DFT results

Crystal	Space group	Method	Bulk modulus K [GPa]
NbFe<sub>2</sub>P<sub>2</sub>	Pnma	r²SCAN	218